Calculated properties

formula  space group  functional  number of 5d electrons per ytterbium atom in filled states  centroid of the occupied Yb 5d PDOS (EF = 0) [eV]  number of 4f electrons per ytterbium atom in filled states  centroid of the occupied Yb 4f PDOS (EF = 0) [eV]  number of 4s electrons per gallium atom in filled states  centroid of the occupied Ga 4s PDOS (EF = 0) [eV]
Yb₃Ga₄Ge₆  C2/m  r2SCAN  1.7  -4.72  13.8  -0.38  1.0  -7.36